{"compound": "Sr₂Rh₃Pt", "space_group": "No. 166", "system": "neutral Rh-on-Pt antisite defect, 24-atom cell", "method": "r²SCAN", "mean density of states in a window of roughly ±0.4 eV centred on E_F [states/eV per atom]": 0.910}